According to HSE06 hybrid DFT, monoclinic ordered In₀.₅Al₀.₅P₀.₅Sb₀.₅ (P2₁/m, #11) has a calculated bandgap of 0.00 eV.
At the r2SCAN+D3(BJ) level, triclinic C₁₆H₄Cl₄N₄ (P1̄, #2) shows a calculated bandgap of 1.73 eV.
According to DFT-LDA, orthorhombic CuSnZn₂O₄ (Imm2, #44) (4 GPa) has a calculated bandgap of 0.00 eV.
At the PBEsol+DMFT level, tetragonal YMn₂B₂ (I4/mmm, #139) shows a calculated bandgap of 0.00 eV.
According to optB88-vdW, orthorhombic ordered InAs₀.₃₇₅Sb₀.₆₂₅ (C222, #21) has a calculated bandgap of 0.00 eV.
According to HSE06 hybrid DFT, monoclinic sodium tin bromide (P2₁, #4) has a calculated bandgap of 3.04 eV.
At the r2SCAN0 level, tetragonal ScFeO₃ (P4mm, #99) shows a calculated bandgap of 5.16 eV.
At the TASK level, monoclinic C₂H₄N₂Se₂ (P2₁/c, #14) shows a calculated bandgap of 2.44 eV.